First-principles data

revPBE+D3 run on arsenic(III) telluride, 2D form finished: ionisation energy = 4.8 eV
PBE+D4 run on ordered AlP0.5As0.5 [R3m] finished: mean atomic volume = 21 Å³/atom